Compound & Space group & Functional & Net moment [μB per atom] \\
\hline
trigonal PbTc$_2$O$_3$F$_6$ & P-3m1 & r2SCAN meta-GGA & 0.06 \\
MnRuZn2 & P4/mmm & r2SCAN meta-GGA & 1.13 \\
CsK2UF8 & I4/mmm & r2SCAN+U & 0.08 \\
monoclinic KCoUN$_3$ & P2$_1$/m & r2SCAN meta-GGA & 0.00 \\
perovskite SrOsO$_3$ & Pnma & r2SCAN meta-GGA & 0.40 \\
CeGdO2I2 & P4mm & r2SCAN+rVV10 & 0.00 \\
orthorhombic Zr$_4$V$_3$Mn$_5$ & Amm2 & r2SCAN meta-GGA & 0.40 \\
hexagonal Fe$_3$Zn$_4$ & P6$_3$/m & r2SCAN meta-GGA & 1.11 \\